AM05 gives Zr2Ag5 (I4/mmm) a R at 589 nm of 64.37 %, a refractive index at 589 nm of 2.378, an absorption index k at 589 nm of 3.910, a refractive index at 193 nm of 1.067 and an absorption index k at 193 nm of 1.600.

r2SCAN meta-GGA gives Ti2Ag5 (I4/mmm) a R at 589 nm of 73.22 %, a refractive index at 589 nm of 2.119, an absorption index k at 589 nm of 4.683, a refractive index at 193 nm of 0.980 and an absorption index k at 193 nm of 1.736.

r2SCAN-L predicts that Au2AgCu2In (P-6m2) has a R at 589 nm of 46.27 %, a refractive index at 589 nm of 1.953, an absorption index k at 589 nm of 2.412, a refractive index at 193 nm of 1.313 and an absorption index k at 193 nm of 1.529.

r2SCAN meta-GGA gives Ba2Tl2O5 (Ima2) a R at 589 nm of 18.52 %, a refractive index at 589 nm of 2.443, an absorption index k at 589 nm of 0.374, a refractive index at 193 nm of 1.973 and an absorption index k at 193 nm of 0.718.

r2SCAN meta-GGA gives Ga2YB2N5 (R3m) a R at 589 nm of 21.37 %, a refractive index at 589 nm of 2.713, an absorption index k at 589 nm of 0.122, a refractive index at 193 nm of 2.303 and an absorption index k at 193 nm of 1.108.

DFT (PBEsol) gives NbAu (P4/mmm) (remark: doubtful: two programs disagree under PBEsol) a R at 589 nm of 60.45 %, a refractive index at 589 nm of 2.207, an absorption index k at 589 nm of 3.469, a refractive index at 193 nm of 2.196 and an absorption index k at 193 nm of 2.452.

DFT-LDA gives Au6InSn (P-6m2) a R at 589 nm of 64.07 %, a refractive index at 589 nm of 1.887, an absorption index k at 589 nm of 3.559, a refractive index at 193 nm of 1.417 and an absorption index k at 193 nm of 1.851.

HSE06+BSE predicts that modified spinel dimagnesium silicate (at 20 GPa) has a R at 589 nm of 6.995 % and a refractive index at 589 nm of 1.719. Experimentally, Mg2SiO4 (β, Imma) at ambient pressure has a refractive index of 1.702 (polycrystal, at 589 nm, mean index, very fine-grained pseudo-isotropic sample).

v2-sregTM gives HfZr2Pd4As4 (Pm) a R at 589 nm of 51.65 %, a refractive index at 589 nm of 3.695, an absorption index k at 589 nm of 2.920, a refractive index at 193 nm of 1.910 and an absorption index k at 193 nm of 1.989.

AM05 gives antiperovskite Sc3InN (Pm-3m) (ε_[001] = +1%, uniaxial) a R at 589 nm of 52.94 %, a refractive index at 589 nm of 4.156, an absorption index k at 589 nm of 2.957, a refractive index at 193 nm of 1.096 and an absorption index k at 193 nm of 2.043.

HSE06 hybrid DFT gives BaAgPSe4 (I-4) a R at 589 nm of 16.46 %, a refractive index at 589 nm of 2.366, an absorption index k at 589 nm of 0.000, a refractive index at 193 nm of 1.969 and an absorption index k at 193 nm of 1.270.

DFT (PBEsol) gives NbCoPtAl (F-43m) a R at 589 nm of 44.74 %, a refractive index at 589 nm of 3.538, an absorption index k at 589 nm of 2.240, a refractive index at 193 nm of 1.845 and an absorption index k at 193 nm of 2.379.

SCAN gives Hf2VSi2 (P4/mbm) a R at 589 nm of 51.01 %, a refractive index at 589 nm of 3.333, an absorption index k at 589 nm of 2.905, a refractive index at 193 nm of 2.253 and an absorption index k at 193 nm of 2.373.

r2SCAN meta-GGA predicts that SrNbF6 (Fm-3m) (-3.6% [110] uniaxial strain, lateral dimensions fixed) has a R at 589 nm of 2.760 %, a refractive index at 589 nm of 1.398, an absorption index k at 589 nm of 0.003, a refractive index at 193 nm of 1.697 and an absorption index k at 193 nm of 0.006.

r2SCAN meta-GGA predicts that In5GaN3Sb3 (Pmm2) has a R at 589 nm of 26.51 %, a refractive index at 589 nm of 2.709, an absorption index k at 589 nm of 0.994, a refractive index at 193 nm of 1.126 and an absorption index k at 193 nm of 1.900.

r2SCAN meta-GGA gives selenium(VI) oxide (P6322) a R at 589 nm of 24.78 %, a refractive index at 589 nm of 2.780, an absorption index k at 589 nm of 0.703, a refractive index at 193 nm of 2.632 and an absorption index k at 193 nm of 0.611.